Computed values

Al(N(CH3)2)F* on Al/Ni-terminated NiAl(110) by rev-vdW-DF2 => total net Bader charge summed over the adsorbate atoms 0.23 e, change in work function due to adsorption of one adsorbate per 0.94 nm² -0.26 eV, highest harmonic vibrational frequency of the adsorbate 2981 cm⁻¹
cubic yttrium(III) oxide, gold on the yttrium site (Au_Y), on the 24d site with 6 O neighbours at a mean 2.28 Å, in the growth that favours it most, with chemical potentials relative to the elements of 0 eV for Au and -8.04 eV for Y by r²SCAN with HSE06 band edges (remark: not checked against measurements) => E_form at the VBM (q = +2) -0.08 eV, E_form at the VBM (q = 0) 2.33 eV, E_form at the VBM (q = -1) 5.29 eV, E_form at the VBM (q = -2) 7.91 eV, formation energy with the Fermi level at midgap 2.25 eV
GaN (wurtzite), Zn content 16.7% and Ti content 16.7% of cation sites, (0001) film at +2% biaxial strain, one quasi-random Ga32Zn8Ti8N48 cell, single domain by PBEsol (remark: not checked against measurements) => piezoelectric tensor component e33 1.41 C/m², piezoelectric tensor component e31 -0.21 C/m², piezoelectric tensor component e15 -0.12 C/m², e31,f -0.75 C/m²
In-substituted wurtzite GaN (8.33% cation-site substitution), (0001) film at -1% biaxial strain, one quasi-random Ga44In4N48 cell by r²SCAN+rVV10 (remark: this method missed its lab check) => high-frequency dielectric constant perpendicular to the c axis 5.47, extraordinary component of the high-frequency dielectric tensor, E ∥ c 5.72
HfRuGe in No. 189, r2SCAN structure by HSE06 + Boltzmann transport with a constant mean free path (remark: the same calculation in r2SCAN missed its lab check; so anisotropic that a polycrystal's value can lie far from the mean) => nH(295 K) from the magnitude of the mean Hall coefficient 0.747 ×10²² cm⁻³
polar o-Hf0.5Zr0.5O2 with 6.25% of the cations replaced by Y and 1.56% of the O sites left vacant as compensation, clamped to the polar phase's (001) plane at -1% biaxial strain, in its own lowest orientation, one quasi-random Hf15Zr15Y2O63 cell by r²SCAN+rVV10 => mean Bader charge on Y atoms 2.23 e, mean Bader charge on Hf atoms 2.73 e, mean Bader charge on Zr atoms 2.68 e, mean Bader charge on O atoms -1.36 e
α-cristobalite SiO2(101) surface with 4.9 single silanol groups/nm², reaction O-SiH2(NEt2)* + H → O-SiH2(NEtCHMe)* + H2 (hydrogen abstraction by a radical; following O-H* + SiH2(NEt2)2 → O-SiH2(NEt2)* + HNEt2; the grafted Si is bonded to one O of the surface), 1.63 nm² cell by HSE06-D3(BJ)//r²SCAN+rVV10 => position of the reacted slab's lowest empty electronic state relative to E_vac after release of any product gas -1.22 eV
the aqueous cleavage of the Si-O bond of Si(OH)3-OTi(OH)3 (a cluster model of a silicate of Ti) by H3PO4, 3 further explicit waters, etchant at 1 mol/L, associative path by PBE0-D3(BJ)/SMD//B3LYP-D4 (remark: this method missed its lab check; the change with temperature is unreliable; a lower path may exist; the metal has fewer neighbors than in many solids, so may react far more easily than its film; the metal may hold too few waters; forms with a further bridge, which can be much lower, were left out) => log₁₀(k_TST/s⁻¹) per bond (80 °C, [etchant] = 1 M) 0.7, log₁₀(k_TST/s⁻¹) per bond (160 °C, [etchant] = 1 M) 0.7